[DFT-r2SCAN] magnesium monoxide (MgO), pair made of an O vacancy and Na on the Mg site, charge +1, atom: Mg with 5 O at 1.96 to 2.07 Å, 2.3 Å from the defect: net Bader charge on Mg in the ground state = 1.65 e, defect-induced change in the Bader charge on magnesium = -0.02 e